Computed values

compound	symmetry	case	theory	remark	result	measured
ScGeBiTe₄	-	neutral antisite germanium on the tellurium sublattice (next to 3 Bi and 3 Ge) in a sheet, 28-atom supercell	DFT (r2SCAN)	-	computed largest energy gap near the Fermi level 0.923 eV; computed HOMO-LUMO energy gap ΔE_HL 0.000 eV	-
nitratine (sodium nitrate)	No. 167	fluorine dopant on an oxygen site, 16.7% F-doped	DFT (PBE)	-	net μ_spin per cell 1 Bohr magnetons; largest local spin magnetic moment μ_spin 0.188 Bohr magnetons	-
Cd3SSeTe	Imm2	-	PET-OMAD-S (machine-learned potential)	-	compression modulus 49 GPa	-
beta-cristobalite silicon dioxide	No. 227	-	DFT (PBEsol)	-	computed E_g 5.46 eV	SiO2 (amorphous, fused silica): band gap 9.0 eV (298 K)
LiAgO	No. 111	palladium dopant on a lithium site, 1 of 8 replaced	hybrid DFT (HSE06)	-	computed largest energy gap near the Fermi level 1.007 eV; computed HOMO-LUMO energy gap ΔE_HL 0.000 eV	-
Fe₃Ni₄	No. 12	-	DFT (PBE)	-	mean atomic volume 11.3 Å^3/atom	-
Ga₄P₂SbAs	No. 82	neutral arsenic vacancy, pure-element reservoirs, 40-atom supercell	PET-MAD-S 1.6 (machine-learned potential)	-	E_form 3.65 eV	-
MoSeTe	P-3m1	sheet, 3 layers	PBE+D3(BJ)	doubtful	E_vac − E_CBM 4.39 eV	-
C15 TaV₂	No. 227	-	BLYP	-	density of states within about 0.4 eV of the Fermi energy 1.021 states/eV per atom	-
(010) SnGeSb₂Te₅ surface	No. 8	12.2 Å thick film	DFT (PBEsol)	-	average nearest-neighbor distance 2.829 angstrom; slab thickness between the outermost nuclei 9.953 angstrom; min. internuclear distance 2.766 angstrom	-
ordered InSe₀.₅S₀.₅	No. 160	2D slab, number of layers: 2	DFT (r2SCAN)	doubtful	E_vac − E_CBM 4.38 eV	-
ZrSnTe₄	No. 164	indium dopant on a tin site, 1 of 4 replaced	r²SCAN+D3(BJ)	-	substitution energy E_sub -0.17 eV	-